Computed values

| compound | case | functional | remark | result |
|---|---|---|---|---|
| non-crystalline In–Ga–Zn oxide with [In]:[Ga]:[Zn] = 3:1:2 | Zn atom (bonded to 4 O; 4.00 Å from the defect) at an O vacancy (charge 0; the missing O was bonded to 2 In, 1 Ga and 1 Zn; nearest metals In at 1.7 Å, Ga at 1.8 Å, In at 2.7 Å, Zn at 2.7 Å and Ga at 3.6 Å) | LAK on r2SCAN geometries | such values missed their lab check; a learned potential made the glass | ⁶⁷Zn quadrupole coupling constant (C_Q) -14.0 MHz |
| aminated monoclinic HfO$_{2}$(001), with 3.8 bridging NH$_{2}$ and 3.8 bridging OH per nm² | etch step *Hf + *OH + HF(g) → *Hf-F + H2O(g) (HF turning OH into H2O), 1.06 nm² surface cell | rev-vdW-DF2//r2SCAN+rVV10 | not checked against measurements; other bonds change too; the path doesn't form the gaseous product; the surface is metastable, as it has a lower form | E$_{a}$,rev (from the adsorbed products) 0.25 eV |